First-principles data

We ran PBEsol on AgV2Ga4 (I4/mmm) and found that its density of states within about 0.2 eV of the Fermi level is 0.610 states/eV per atom.

When Nb₃Ir (Pm-3n, No. 223) is calculated with PBEsol, the density of states within about 0.2 eV of the Fermi level is 0.689 states/eV per atom.